Mn2PtO6 in P21212 was studied in r2SCAN+U, where its calculated smallest direct gap equals 0.45 eV.
Within evGW0 from r2SCAN, GePN3 in Cc, No. 9 is found to have a smallest direct gap from eigenvalue self-consistent GW0 of 6.19 eV.
bismuth chloride (BiCl3) in R-3c, No. 167 was studied in r2SCAN meta-GGA, where its crystal density equals 4.41 g/cc, its energy relative to competing phases equals 10 meV atom⁻¹ and its atomisation energy per atom equals 2.68 eV per atom. When BiCl3 (Pna21) is measured, the density is 4.75 g/cm³ (printed as specific gravity). When BiCl3 (phase not stated) is measured, the cohesive energy is 2.47 eV per atom (heats of formation).
the technetium aluminum silicide TcAlSi in P4/nmm, No. 129 (temperature: 300, grain: 20, mass of: Tc, mass: 55.0) was studied in Boltzmann equation in r2SCAN, with Tc's mass set to 55, where its Tr(κ_ph)/3 at room temperature from the phonon Boltzmann equation at the r2SCAN level, with one atomic species assigned a different mass equals 40.30 W m-1 K-1, its r2SCAN Boltzmann-transport lattice thermal conductivity κ_l along the best-conducting direction at room temperature after mass substitution on one element equals 46.43 W m-1 K-1, its κ_lat along the lowest-conductivity axis (T = 300 K, BTE, r²SCAN, mass of one atomic species changed) equals 28.03 W m-1 K-1, its lattice thermal conductivity anisotropy κ_max/κ_min at room temperature with one element's mass changed (BTE, r2SCAN) equals 1.66, its isotopically pure average lattice thermal conductivity at room temperature (r2SCAN, BTE, one element's mass changed) equals 41.78 W m-1 K-1 and its mean phonon Γ/ω at room temperature (r2SCAN BTE, atomic mass of one species altered) equals 0.30 %.
Within Boltzmann equation in PET-MAD, on a structure that the potential relaxed and DFT didn't, cadmium selenide (CdSe) in F-43m, No. 216 (temperature: 300) is found to have a κ_C/(κ_P + κ_C) at room temperature (phonon BTE, ML potential) of 2.12 %, a Γ_4ph/Γ_total of heat-carrying modes (300 K, BTE, ML potential) of 44.8 %, a thermal-conductivity-weighted median phonon mean free path at room temperature from the BTE with a machine-learning interatomic potential of 282.8 nm, a lattice thermal conductivity along the a axis at room temperature from the Boltzmann transport equation with a machine learning interatomic potential of 9.61 W m-1 K-1, a κ_lat along the b axis at room temperature from the phonon Boltzmann equation with a machine-learned potential of 9.61 W m-1 K-1 and a phonon thermal conductivity along the c axis at room temperature from the BTE with an ML potential of 9.61 W m-1 K-1. In the lab, CdSe (hexagonal, P63mc) shows a thermal conductivity of 6.9 W/(m K) (single crystal, along c). In the lab, CdSe (hexagonal, point group 6mm, P63mc) shows a thermal conductivity of 6.2 W/(m K) (single crystal, in the basal plane, 293 K).
Sc3Ge2SbTe8 in C2/m, No. 12 was studied in r2SCAN, of the electrons alone, at long wavelengths, where its refractive index n equals 4.069 and its birefringence δ equals 0.379.
ordered Sn0.5Ge0.5O2 in I4_1md, No. 109 was studied in DD-r2SCANH with spin-orbit coupling, where its calculated electronic band gap equals 4.18 eV.
Within r2SCAN meta-GGA, FeSbTe(001) surface in P2_1/c, No. 14 is found to have a surface energy γ of 0.52 J/m2.
Within r2SCAN meta-GGA, intermetallic Ni3CuBe4 in Im-3m, No. 229 is found to have an electrical resistivity of a square nanowire 8 nm wide at room temperature (r2SCAN) of 18.1 μΩ·cm.
Within r2SCAN+rVV10, Ge2SeS in R3m is found to have a shear modulus G of 22 GPa and a modulus of elasticity of 55 GPa.
Nd2HPO2 in Cmcm was studied in r2SCAN+D4 with the gap of HSE06, with independent particles, where its thin-film extinction coefficient (k) at λ = 193 nm equals 0.98 and its film refractive index at 193 nm equals 2.69.
Within PBEsol, with the gap widened to HSE06's, Cs3NdSb2O6 in P-3m1, No. 164 (remark: 4f levels left out) is found to have an electronic dielectric constant with a scissor shift to the HSE06 band gap of 3.4 and a total (electronic + ionic) dielectric constant with the gap shifted to that of HSE06 of 10.7.